an adlayer of atomic Al on Mo(321), 1.11 nm² cell
functional: rev-vdW-DF2
remark: not checked against measurements
average formation energy per adsorbate with respect to solid Al, 0.9 adsorbates/nm²: -1.28 eV
average formation energy per adsorbate with respect to solid Al, 5.4 adsorbates/nm²: -1.46 eV
average formation energy per adsorbate with respect to solid Al, 10.8 adsorbates/nm²: -1.16 eV
average formation energy per adsorbate with respect to solid Al, 16.2 adsorbates/nm²: -0.81 eV

shorted metal/AlN/metal structure ((0001)-oriented wurtzite film, Ti(0001) electrodes), 8 cation planes thick, hcp Ti strained to fit the film, single domain
functional: TASK on r²SCAN+rVV10 geometries
remark: not checked against measurements; the electrode is strained by up to 5.9%; an interface reacted
out-of-plane electric field E_film (negative if opposed to the polarization P): 7.4 MV/cm

polar orthorhombic (Pca21) HfO2 with Bi on 12.5% of the cation sites and compensating vacancies on 3.12% of the O sites, stress-free, one quasi-random Hf28Bi4O62 cell
functional: HSE06
remark: not checked against measurements
arithmetic mean of the Voigt and Reuss bulk moduli: 164 GPa
G_VRH: 86 GPa

a-In-Ga-Zn-O (In:Ga:Zn = 1:3:2) containing an H_i defect, realization no. 1 of the 168-atom cell
functional: r²SCAN
remark: a learned potential made the glass; the activation energy is too high, to judge by measurements
migration energy for long-range transport measured from the global-minimum site, charge state +1: 1.39 eV